First-principles data

- Zn2HfO4 (space group C2/m, monoclinic), temperature: 300 K: r2SCAN median velocity of phonons carrying heat along the best-conducting direction 2.4 km s⁻¹, median relaxation time τ of the heat carriers in the direction of maximum thermal conductivity 20 ps
- BaBe2N2 (space group I4/mcm, tetragonal), temperature: 300 K: r2SCAN median heat-carrier speed in the least thermally conductive direction 2.5 km s⁻¹, median relaxation time of heat-carrying phonons along the lowest-κ direction 9.5 ps
- SrAl2Te2Se2 (space group Cccm, orthorhombic), temperature: 600 K: r2SCAN+rVV10 median heat-carrier speed in the least thermally conductive direction 1.7 km s⁻¹, median relaxation time of heat-carrying phonons along the lowest-κ direction 3.3 ps
- Sr2Cu2HfS5 (space group C2/m), at 300 K: r2SCAN median velocity of phonons carrying heat along the best-conducting direction 1.7 km s⁻¹, median relaxation time τ of the heat carriers in the direction of maximum thermal conductivity 4.7 ps